* KTlGeCl6 (F-43m): vdW-DF atomic volume 27.8 Å^3/atom
* RhPt (R-3m): DFT-HSE06 atomic volume 14.3 Å^3/atom